PET-OMat-S (machine-learned potential) run on PrCuAl3 in I4mm, (100) surface, 4.2 Å film finished: E_surf = 1.3 J m-2